HSE06 + one-dimensional multiphonon theory predicts that a missing Si atom in zircon-type ZrSiO$_4$ (N↑ − N↓ equivalent to 1 μB at q = -1 and 0 μB at q = -2, higher-lying local minimum at q = -2) (remark: one charge is never the lowest (negative U); one vibration describes it poorly; the repulsion is overstated; depends on where the coupling is taken; such values missed their lab check badly, and real capture can be far faster) has a direct multiphonon electron capture cross-section at 300 K, charge state -1 of 5.3e-20 cm², a direct multiphonon electron capture cross-section at 150 K, charge state -1 of 1.2e-21 cm², a direct multiphonon electron capture cross-section at 450 K, charge state -1 of 4.8e-19 cm², a direct multiphonon rate coefficient for electron capture at T = 300 K into the defect with initial charge q = -1 of 3e-13 cm³/s and a local Arrhenius activation energy of the electron-capture cross-section σ$_n$ at about 300 K, trap charge -1 before capture of 0.14 eV.
rev-vdW-DF2 gives the band of the antisymmetric N-C stretch of CH3 bonded to N (3 modes per cell) at the reacting site after the step O-H* + Hf(NMe2)4 → O-Hf(NMe2)3* + HNMe2 on Si$_{0.5}$Ge$_{0.5}$(100) with OH bonded to each dimer's Si and H bonded to its Ge, alternating from side to side along the dimer row (cell area 1.2 nm²) (remark: not checked against measurements; one random arrangement of the alloy; the product may have lower forms) an IR band intensity per simulation cell (electric field along the surface normal) of 33 km/mol.
r²SCAN gives an interstitial Ag atom in cubic CaF$_2$ (Fm-3m) (remark: the guest may have taken a host atom's site) a d$_{min}$(Ag–F), q = -1 of 2.63 Å.
DD-PBE0 on r2SCAN+rVV10 geometries predicts that a (001) superlattice composed of the perovskites SrTiO$_3$ and SrZrO$_3$ (alternating 3 and 1 cation planes, zero stress, space group Pc) (remark: not checked against measurements; its symmetry isn't settled) has a calculated band gap of 3.86 eV.
PBEsol ΔSCF on r2SCAN+rVV10 geometries predicts that an N atom (bonded to O and Co) of intact adsorbed Co(CO)3(NO) on 0.25 ML O(hcp)/Ru(0001)-(2×2) (surface coverage 0.99 nm⁻²) (remark: its lab check passed, but had no case like this) has a N 1s core-level binding energy (CLBE, Fermi-level reference, aligned to one measured peak) of 400.43 eV.
ωB97M-V/C-PCM//B3LYP-D4 with no outer waters and a literature proton hydration energy predicts that the loss of H⁺ from the neutral complex [Pt(C$_2$O$_4$)(H$_2$O)$_2$] to give [Pt(C$_2$O$_4$)(OH)(H$_2$O)]⁻ in water (ligand, in any protonation state: oxalate) (remark: the same calculation in ωB97M-V/SMD missed its lab check) has a dissociation constant (pKa, 25 °C) of 1.5.
r2SCAN on HSE06 geometries predicts that Co substituting for Al in AlN (charge +1, spin 5/2, about C3v symmetry, nucleus: Al with 4 N at 1.88 to 1.94 Å, 3.1 Å from the atom with the most spin, mean of 3 alike) has a ²⁷Al quadrupolar coupling constant of 6.21 MHz and a Voronoi spin population of the atom of 0.013 electrons.
r2SCAN+rVV10 predicts that wurtzite GaN with Ca on 25% of the cation sites and Nb on 12.5% of the cation sites (stress-free, one quasi-random Ga30Ca12Nb6N48 cell, single domain) (remark: this method missed its lab check) has a piezoelectric charge coefficient (d31) of -4.2 pm/V and a piezoelectric charge coefficient (d15) of -9.7 pm/V.
G0W0@ωB97X-D3(BJ)//ωB97X-D3(BJ) gives gaseous AsH2Me (name: methylarsine) a binding energy of the occupied level numbered 1 from the HOMO, degenerate sets counted once of 9.7 eV, a binding energy of the occupied level numbered 2 from the HOMO, degenerate sets counted once of 12.0 eV, a binding energy of the occupied level numbered 3 from the HOMO, degenerate sets counted once of 12.5 eV, a binding energy of the occupied level numbered 4 from the HOMO, degenerate sets counted once of 14.8 eV and a binding energy of the occupied level numbered 5 from the HOMO, degenerate sets counted once of 19.5 eV.
r2SCAN on r2SCAN+rVV10 geometries gives an unsupported 6-cation-layer Hf$_{0.5}$Zr$_{0.5}$O$_2$ (101) slab cleaved from the tetragonal P42/nmc phase (indexed on a 3.6 × 3.6 × 5.2 Å cell, Hf and Zr in alternate planes, bare, doped with 1 Ce for Hf per 45 Å² cell, dopants in the outermost cation layer) (remark: the same calculation in r2SCAN+rVV10 missed its lab check) a segregation energy of Ce from the film's middle, negative if favorable of -1.106 eV per Ce.
rev-vdW-DF2//r2SCAN+rVV10 gives the reaction O-H* + Si2Cl6 → O-Si(SiCl3)Cl2* + HCl (first ligand exchange; SiCl3 = trichlorosilyl) on hydroxylated bixbyite Y$_2$O$_3$(111) (3.1 bridging OH nm⁻²) (1.94 nm² surface cell) (remark: not checked against measurements) an adsorption energy of the reactant before it reacts (negative values mean binding) of -2.33 eV and an E(separated products, best site found) − E(separated reactants) of -1.14 eV.
HSE06 ΔSCF on r2SCAN+rVV10 geometries gives a C atom (bonded to O and Co; one of 6 alike) of intact adsorbed dicobalt hexacarbonyl tert-butylacetylene on hydroxyl-covered monoclinic HfO$_2$(-111) with OH densities of 2.3 nm⁻² (terminal) and 2.3 nm⁻² (bridging) (surface coverage 0.76 nm⁻²) (remark: not checked against measurements; less sure, as electrons probably drifted into a level that the hole pulls down) a core-level C 1s binding-energy shift (relative to C bonded to O and Co in gaseous CCTBA, a mean over 6 such atoms) of -0.04 eV.
HSE06 on r2SCAN geometries predicts that an O atom (bonded to 1 In, 1 Ga and 2 Zn at 1.86 to 2.40 Å) in amorphous indium gallium zinc oxide with an atomic ratio of In:Ga:Zn = 1:1:4 (non-defective cell, melt-quench realization 6) (remark: such values missed their lab check; a learned potential made the glass) has a ¹⁷O quadrupole coupling C_Q (eQV_zz/h) of -3.45 MHz.
CCSD(T) with measured sublimation enthalpies gives the reaction Rh(hfac)(CO)2(g) + 5/2 H2(g) → Rh(s) + 2 CF3CHO(g) + 2 CO(g) + CH4(g) (hfac: hexafluoroacetylacetonate) a Δ$_r$H(298 K) of 0.23 eV.
r2SCAN+rVV10 gives a shorted capacitor of wurtzite Al0.67Sc0.33N (0001) on Mo(110) and under Ti-ended TiN(111) (8 cation planes thick, ordered alloy with zigzag chains of the rarer cation, bcc Mo and rock-salt TiN strained to fit the film, abrupt single-domain model, polarized toward the top interface, at the interface that the polarization points away from) (remark: not checked against measurements; the top electrode is strained by up to 5.6%) a N(film)–Mo(electrode) contacts per unit interface area of 19.3 per nm², a shortest N(film)–Mo(electrode) distance of 2.07 Å, an average N–Mo contact length (N in the film, Mo in the electrode) of 2.32 Å, an Al(film)–Mo(electrode) contacts per unit interface area of 13.3 per nm², a shortest Al(film)–Mo(electrode) distance of 2.66 Å and an average Al–Mo contact length (Al in the film, Mo in the electrode) of 2.92 Å.
binary-encounter-Bethe (BEB) theory on G0W0 levels//ωB97X-D3(BJ) gives gaseous CoCp(C2H4)2 (name: (cyclopentadienyl)bis(ethylene)cobalt) (remark: not checked against measurements) a maximum total electron ionization cross section σ$_{max}$ of 28.5 Å² and an electron energy at the peak of the ionisation cross section of 78 eV.
r2SCAN on r2SCAN+rVV10 geometries gives a surface In atom (bonded to 3 As, and to 2 O of the adsorbate; 2.4 Å below the adsorbate-free surface's top heavy atom) beside intact adsorbed RuO4 on bare In0.5Ga0.5As(110) (coverage 0.69 per nm²) (remark: the alloy is an ordered stand-in; a bond of the surface opens) a ground-state partial charge on In from Bader analysis of 1.17 e and a Bader charge of In with the core hole (hole charge included) of 1.34 e.
binary-encounter-Bethe (BEB) theory on Hartree-Fock orbitals with an ωB97M-V threshold predicts that gaseous InH2Me (name: dihydrido(methyl)indium) (remark: this method missed its lab check) has a maximum total electron ionization cross section σ$_{max}$ of 8.04 Å².
r2SCAN ΔSCF on r2SCAN+rVV10 geometries predicts that an N atom (bonded to 2 C and Zr, and to Si of the surface) of intact adsorbed ZrCp(NMe2)3 on fluorine-passivated Si(100)-2×1 surface with a single F on every dimer atom (surface coverage 0.85 nm⁻²) (remark: not checked against measurements; at best metastable, as a reacted form is lower) has a ΔE$_B$(N 1s) referenced to the mean of 3 N atoms bonded to 2 C and Zr in gas-phase CpZr(NMe2)3 of 2.09 eV, an initial-state part of the N 1s shift (relative to N bonded to 2 C and Zr in gaseous ZrCp(NMe2)3, a mean over 3 such atoms) of 3.52 eV and a final-state (screening) part of the N 1s shift (relative to N bonded to 2 C and Zr in gaseous ZrCp(NMe2)3, a mean over 3 such atoms) of -1.43 eV.
RPBE//rev-vdW-DF2 gives adsorbed CH$_3$CH on Ir(100) (remark: the same calculation in rev-vdW-DF2 missed its lab check) a ΔE$_f$ [CH$_4$(g)/H$_2$(g) reference] of 1.55 eV.
r2SCAN+rVV10 predicts that a shorted capacitor of polar (Pca21) HfO2 (001) between Mo(110) electrodes (8 cation planes thick, bcc Mo strained to fit the film, abrupt single-domain model, polarization counted from cubic fluorite, polarized from bottom to top, with one O moved from the film's outermost layer into the electrode at the bottom interface, one per 79 Å², neutral cell) (remark: this method missed its lab check) has an energy change on moving that oxygen atom into the electrode of 3.02 eV.
r2SCAN+rVV10 gives the band of the Si-O stretch of OH bonded to Si (mixed with the bend of OH bonded to Hf and Si; bend of OH bonded to Si; the higher in wavenumber of 2 such; one mode per cell) at the reacting site after the step Hf-O-H* + SiH3(NiPr2) → Hf-O-SiH3* + HNiPr2 (earlier: HfCl4 binds at O-H and loses Cl as HCl, then H2O replaces the grafted group's Cl with OH, releasing HCl (three times)) on α-cristobalite SiO2(101) with 4.9 single silanols per nm² (1.6 nm² cell) (remark: the product may have lower forms) an average interatomic distance in the bonds that stretch of 1.615 Å, a k$_∥$ (Cartesian, interatomic, along the bond) of 27.9 eV/Å² and a proportion of the band due to the named motion of 36 %.
G0W0@ωB97X-D3(BJ)//ωB97X-D3(BJ) gives gaseous TiF4(OMe2) (name: (dimethyl ether)tetrafluorotitanium) (remark: not checked against measurements) a binding energy of the occupied level numbered 7 from the HOMO, degenerate sets counted once of 15.0 eV, a binding energy of the occupied level numbered 8 from the HOMO, degenerate sets counted once of 15.3 eV, a binding energy of the occupied level numbered 9 from the HOMO, degenerate sets counted once of 15.7 eV, a binding energy of the occupied level numbered 10 from the HOMO, degenerate sets counted once of 16.1 eV, a binding energy of the occupied level numbered 11 from the HOMO, degenerate sets counted once of 17.6 eV and a binding energy of the occupied level numbered 12 from the HOMO, degenerate sets counted once of 17.6 eV.
r²SCAN gives an interstitial Cr atom in cubic Al$_3$InP$_4$ (P-43m) (ordered alloy) a chromium Bader net charge at a total defect charge of +2 of 0.93 e, a chromium Bader net charge at a total defect charge of +1 of 0.77 e and a chromium Bader net charge at a total defect charge of 0 of 0.70 e.